When BP (space group F-43m) doped with C to 2.7×10²¹ cm⁻³ (6.25% substitution of B) (periodic array of neutral dopants, at the undoped r2SCAN lattice, no spin-orbit coupling) is calculated with r2SCAN meta-GGA (remark: not checked against measurements; the Fermi level is uncertain), the height of the Fermi level above the conduction band bottom is 0.452 eV.
We ran LAK on r2SCAN geometries on β-Ga2O3 (C2/m) with P on 1.67% of the Ga sites (6.3×10²⁰ cm⁻³) (periodic array of neutral dopants, site beside 4 O, at the undoped r2SCAN lattice, site symmetry m, no spin-orbit coupling) (remark: not checked against measurements) and found that its height of the Fermi level above the conduction band bottom is 1.183 eV.
When Cl-doped CdTe (F-43m, 9.0×10²⁰ cm⁻³, 6.25% of Te sites substituted) (periodic array of neutral dopants, at the undoped r2SCAN+rVV10 lattice, no spin-orbit coupling) is calculated with TASK on r2SCAN geometries (remark: not checked against measurements; the sampled k-points may miss some valleys), the penetration of the Fermi level into the conduction band of the impurity-free host with as many electrons in a uniform positive background is 1.040 eV.
We ran LAK on r2SCAN geometries on Al-doped ZnSe (F-43m, 6.9×10²⁰ cm⁻³, 3.12% of Zn sites substituted) (periodic array of neutral dopants, at the undoped r2SCAN lattice, no spin-orbit coupling) (remark: not checked against measurements) and found that its ε_F − ε_c for rigid undoped-host bands at matched electron concentration is 1.073 eV and its Fermi-level DOS of the undoped crystal in the rigid-band approximation (RBA) at the same electron density n is 2.2e+21 per eV per cm³.
We ran LAK on r2SCAN geometries on MgZnO2 (Pmc21) with Si on 3.12% of the Zn sites (6.6×10²⁰ cm⁻³) (ordered alloy, periodic array of neutral dopants, at the undoped r2SCAN lattice, no spin-orbit coupling) (remark: not checked against measurements) and found that its penetration of the Fermi level into the conduction band of the impurity-free host with as many electrons in a uniform positive background is 1.087 eV.
When Cl_S-doped wurtzite CdS (P63mc, 6.25% of S sites, 1.2×10²¹ cm⁻³) (periodic array of neutral dopants, at the undoped r2SCAN+rVV10 lattice, no spin-orbit coupling) is calculated with TASK on r2SCAN geometries (remark: not checked against measurements), the ε_F − ε_c for rigid undoped-host bands at matched electron concentration is 1.203 eV and the Fermi-level DOS of the undoped crystal in the rigid-band approximation (RBA) at the same electron density n is 2.4e+21 per eV per cm³.
We ran r2SCAN meta-GGA on In2O3:Ta (Ia-3, [Ta] = 4.8×10²⁰ cm⁻³, 1.56% of In sites) (periodic array of neutral dopants, site beside 6 O, at the undoped r2SCAN lattice, site symmetry 2, no spin-orbit coupling) (remark: not checked against measurements; another form is close in energy, and other methods may prefer it) and found that its penetration of the Fermi level into the conduction band of the impurity-free host with as many electrons in a uniform positive background is 1.212 eV.
When S-doped GaSb (F-43m, 2.7×10²⁰ cm⁻³, 1.56% of Sb sites substituted) (periodic array of neutral dopants, at the undoped r2SCAN+rVV10 lattice, no spin-orbit coupling) is calculated with r2SCAN meta-GGA (remark: not checked against measurements), the ε_F − ε_c for rigid undoped-host bands at matched electron concentration is 0.424 eV and the Fermi-level DOS of the undoped crystal in the rigid-band approximation (RBA) at the same electron density n is 1.9e+21 per eV per cm³.